Computed values

NiAgCu2 (No. 160), (11-20) surface, d_slab = 6.6 Å by DFT-PBEsol => surface energy γ 1.62 J m-2
NbW3Mo2 (No. 123), (101) surface, d_slab = 12.0 Å by SG4 (remark: doubtful: it includes the strain energy of another functional's geometry) => surface energy γ 3.81 J m-2
Mg2Zn3Te5 (No. 119), (100) surface, d_slab = 8.8 Å by DFT-r2SCAN => surface energy γ 0.33 J m-2
Fe4ZnGa (C2/m), (110) surface, 3.5 Å film by DFT-r2SCAN => surface energy γ 2.45 J m-2